Computed values

Q: What does PBEsol give for GaSb [F-43m, no. 216] ([110] compression with full transverse and shear relaxation)?
A: The true compressive stress at 12% compression is 11.5 GPa, the true compressive stress at 13% compression is 12.1 GPa, the true compressive stress at 14% compression is 12.3 GPa, the true compressive stress at 14.5% compression is 12.3 GPa, the true compressive stress at 15% compression is 11.8 GPa and the true compressive stress at 16% compression is 11.1 GPa.

Q: What does RPBE give for NbN [Fm-3m, no. 225] ([110] compression with full transverse and shear relaxation) (remark: in r2SCAN the structure is unstable, or nearly so, even before it's strained)?
A: The true compressive stress at 0.8% compression is 1.77 GPa, the true compressive stress at 2% compression is 5.02 GPa, the true compressive stress at 4% compression is 11.0 GPa, the true compressive stress at 5% compression is 13.3 GPa, the true compressive stress at 6% compression is 15.2 GPa and the true compressive stress at 6.5% compression is 15.3 GPa.